Calculated properties

AM05 run on Cd₂FN in #166 finished: elastic stiffness coefficient c13 = 70.55 GPa, elastic stiffness coefficient c33 = 118.7 GPa, elastic stiffness coefficient c44 = 26.49 GPa, Voigt-Reuss-Hill Poisson ratio ν_VRH = 0.349, polycrystalline longitudinal elastic wave velocity v_l = 4.359 km/s, speed of sound (shear waves, polycrystal) = 2.101 km/s
optB88-vdW run on Se₅Te₃W₄ in #156 finished: elastic stiffness coefficient c13 = 11.25 GPa, elastic stiffness coefficient c33 = 45.09 GPa, elastic stiffness coefficient c44 = 12.50 GPa, Voigt-Reuss-Hill Poisson ratio ν_VRH = 0.226